{"formula": "ZrO₂(100) (P4₂/nmc)/AlF₃(011̄2) (R3̄c) junction", "xc": "r²SCAN+rVV10 with HSE06 band edges", "VBM of ZrO₂ relative to AlF₃ [eV]": 7.24, "CBM of ZrO₂ relative to AlF₃ [eV]": 2.18}
{"formula": "trirutile Ta₂VO₆", "case": "(1 0 0) surface", "xc": "r²SCAN", "surface energy γ [J/m^2]": 1.4}
{"formula": "UNiAs₂", "sg": "P4/nmm", "xc": "r²SCAN+rVV10", "work of adhesion to Mg(0001) (r2SCAN+rVV10) [J/m^2]": 2.25, "Wad/W_coh with Mg(0001) (r²SCAN+rVV10)": 1.589}
{"formula": "CaFI/PtTe₂ vdW heterojunction", "xc": "r²SCAN+rVV10", "interface binding energy [meV/Å²]": 11.1, "interface spacing [Å]": 3.82, "interface dipole [eV]": -0.156}
{"formula": "HfSnO₄", "sg": "P2/c", "xc": "r²SCAN", "atomic volume [Å³/atom]": 12}
{"formula": "Nb₅Si₃(101) (I4/mcm)/Ta₃N₅(001) (Cmcm) junction", "xc": "r²SCAN+rVV10", "minimum interfacial distance [Å]": 2.04, "interface dipole [eV]": 0.269}
{"formula": "Ru₂Si", "sg": "Pnma", "xc": "r²SCAN", "E_form [eV/atom]": -0.4}
{"formula": "Pt3Sn(111) on ZrO2(110) (polar orthorhombic hafnia structure)", "xc": "r²SCAN+rVV10 with HSE06 band edges", "electron barrier height [eV]": 2.70}